CdI2-type VI2 (P-3m1): theory against experiment

Lattice constant c. Calculations give 6.707 Å with r2SCAN+D3(BJ) and 6.873 Å with HSE06+D3. Measurements give 6.753 Å (CdI2 type).

Bulk modulus. Calculations give 20.5 GPa with r2SCAN+U+rVV10 and 21 GPa with r2SCAN+rVV10. In the lab it is 27.4 GPa.

Curie-Weiss temperature. Calculations give 8.8 K with r2SCAN+U+rVV10. In the lab it is -143 K (CdI2 type, from high-temperature susceptibility, magnetic susceptibility).